| formula | space group | method | result |
|---|---|---|---|
| Cu1 Ru4 Y5 | #123 | r2SCAN meta-GGA | shear modulus 45.0 GPa; Young's modulus 118 GPa; Poisson ratio 0.31; density 7.64 g/cm³; hydrostatic bulk modulus 105 GPa; universal anisotropy index 0.31 |
| Ba2 Cr1 O4 | #14 | r2SCAN+U | electrons per atom (filled shells, Ba 5p) 5.9; band centre from the valence band top (filled shells, Ba 5p) -12.42 eV; electrons per atom (filled shells, Cr 3d) 4.0; band centre from the valence band top (filled shells, Cr 3d) -3.70 eV; electrons per atom (filled shells, O 2p) 5.1; band centre from the valence band top (filled shells, O 2p) -3.56 eV |
| Ba2 Mo1 O6 Sm1 | #2 | r2SCAN+U shifted to the HSE06 gap | refractive index at 589 nm (at 28° from a) 2.26; refractive index at 589 nm (at 60° from c) 2.27; refractive index at 589 nm (at 12° from b) 2.31 |
| Nb3 O24 Y11 | #1 | r2SCAN meta-GGA | mean Bader basin volume (Y) 12.4 Å³; mean Bader basin volume (Nb) 9.4 Å³; mean Bader basin volume (O) 14.3 Å³ |